Computed values

Within r²SCAN+rVV10, a C atom (in C8H21HfN2O2; bonded to 2 H, N and C; one of 2 alike) of the adsorbed product of the step O-Hf(NEtMe)3* + glycol → O-Hf(NEtMe)2(OCH2CH2OH)* + HNEtMe (earlier: Hf(NEtMe)4 binds at O-H and loses NEtMe as HNEtMe) on α-cristobalite SiO2(101) with 4.9 single silanols per nm² (coverage 0.61 per nm²) (remark: the product may have lower forms) is found to have a d_C-H of 1.10 Å, a d_C-N of 1.46 Å, a C-C bond distance of 1.52 Å and a height z (z = 0 at the top heavy atom of the adsorbate-free surface) of 2.1 Å.